Task: estimate the DFT (r2SCAN) result for ErMgSn (space group I4/mmm).
Answer: spectral reflectance R(λ) at 450 nm 44 %, spectral reflectance R(λ) at 550 nm 47 %, spectral reflectance R(λ) at 633 nm 44 % and spectral reflectance R(λ) at 650 nm 43 %

Task: estimate the DFT (r2SCAN) result for Ba2Zn2In (space group #71).
Answer: Ba 5p PDOS per atom integrated over occupied states 6.0, barycentre of the filled part of the Ba 5p band referenced to the Fermi energy -14.33 eV, Zn 3d PDOS per atom integrated over occupied states 10, barycentre of the filled part of the Zn 3d band referenced to the Fermi energy -7.45 eV, In 5s PDOS per atom integrated over occupied states 1.6 and barycentre of the filled part of the In 5s band referenced to the Fermi energy -5.55 eV

Q: What does DFT (r2SCAN) give for barium zinc pyrophosphate (BaZnP2O7) (space group #2)?
A: The effective mass m_n* for electrons 2° away from the a axis is 0.44 mₑ, the electron effective mass at 8° from the b axis is 0.58 mₑ and the electron m* at 7° relative to the a–b plane normal is 0.69 mₑ.

Task: estimate the r²SCAN+rVV10 result for K3Ag3MgBr8 (space group #166).
Answer: energy above the ground-state hull 44 meV/atom, cohesion energy 3.00 eV atom⁻¹ and crystal density 4.12 g/cm3